Simulation summary

1. wurtzite ZnO (space group P63mc), Na on Zn's site next to S on O's site, charge 0, spin 1/2, about C3v symmetry, nucleus: Zn with 3 O at 1.93 to 1.96 Å and 1 S at 2.28 Å, 2.28 Å from the atom with the most spin, mean of 3 alike: r2SCAN on HSE06 geometries (remark: this charge is never the stable one; the isotropic part lacks core polarization) isotropic hyperfine coupling constant of ⁶⁷Zn -11.0 MHz, axial hyperfine parameter b(⁶⁷Zn) (where A∥ = a + 2b) -1.33 MHz